F occupying the oxygen site in a-InGaZnO4 cooled from the melt at 270 K/ps, oxygen site, original nearest neighbors: Ga 1.80 Å, In 2.16 Å, In 2.17 Å
functional: HSE
remark: a learned potential made the glass; not checked against measurements; one site in one model; one of its charges may have a lower form; includes a lasting rearrangement of the glass
E_c − ε(+/-): -0.44 eV